First-principles data

Calculations on ordered ZrIn0.5Al0.5 in P4/mmm (-1% (100) biaxial strain) with TASK yield a computed bandgap energy of 0.00 eV.